Calculations on a neutral Ti antisite on the Mg site in Co4Ti3Mg [R-3m, #166] (32-atom cell) with r²SCAN yield a near-Fermi-level density of states (DOS, window half-width ≈ 0.4 eV) of 0.410 states/eV per atom, a spin polarization near EF of 73.87 %, a net spin magnetic moment per cell of 10.08 Bohr magnetons and a maximum atom-resolved spin moment of 1.233 Bohr magnetons.